Calculated properties

In3AlP2As2 (space group R3m)
functional: DFT (PBE)
hole effective mass m$_h$* harmonically averaged over directions: 0.084 m_e

AcCl$_3$ (actinium chloride) (space group P6$_3$/m), in the unit cell of AcBr$_3$
functional: r2SCAN+D4
hole effective mass m$_h$* harmonically averaged over directions: 1.829 m_e

LiBGeO$_4$ (space group I$\bar{4}$), +2.4% (001) biaxial strain, out-of-plane dimension fixed
functional: r2SCAN+D3(BJ)
remark: doubtful
hole effective mass m$_h$* harmonically averaged over directions: 3.164 m_e

AlGa$_3$O$_6$ (aluminum gallium oxide) (space group Cm), under biaxial strain of +1% in the (010) plane
functional: PBE+D3(BJ)
hole effective mass m$_h$* harmonically averaged over directions: 3.320 m_e

Li$_2$BiNbO$_6$ (lithium bismuth niobium oxide) (space group R3), [0001] axis strained by +1.5%, remaining dimensions unchanged
functional: GLLB-SC
remark: doubtful
hole effective mass m$_h$* harmonically averaged over directions: 2.937 m_e

Mg$_2$SnSiO$_6$ (space group R3), uniaxial strain ε = -1.5% along [0001]
functional: DFT (LDA)
remark: doubtful
hole effective mass m$_h$* harmonically averaged over directions: 2.268 m_e

Ga$_2$GeSiO$_7$ (space group Cm)
functional: DFT (PBE)
remark: doubtful
hole effective mass m$_h$* harmonically averaged over directions: 2.257 m_e

MoCrO$_6$ (molybdenum chromium oxide) (space group Amm2), +1.5% (001) biaxial strain, out-of-plane dimension fixed
functional: LAK
hole effective mass m$_h$* harmonically averaged over directions: 1.592 m_e